| Crystal | Symmetry | System | Theory | Remark | ω_max(Γ) [1/cm] |
|---|---|---|---|---|---|
| Hf2InN | P63/mmc | +3% biaxial strain in the (11-20) plane, other dimensions held | DFT-HSE06 | without LO-TO splitting | 519 |
| CsInSe | Cmcm | - | DFT (LDA) | without LO-TO splitting | 184 |
| BAl3PSb3 | R3m | - | DFT-PBEsol | without LO-TO splitting | 560 |
| Cu₄AlGaS₆ | Cm | ε_biax = +1.2% in the (001) plane | DFT-r2SCAN | without LO-TO splitting | 433 |
| chalcopyrite zinc tin diarsenide | - | ε_[001] = -1.6%, uniaxial | DFT-r2SCAN | without LO-TO splitting | 237 |
| Ba₂ZnIn | Fm3̄m | - | DFT-PBEsol | without LO-TO splitting | 98 |
| BeInAlTeSe₃ | P1 | at 3 GPa | DFT-PBEsol | without LO-TO splitting | 503 |
| LuSbS₄ | C2/c | - | DFT-PBEsol | doubtful: it relaxed to a cell whose proportions differ from the given one's by over 8%; without LO-TO splitting | 339 |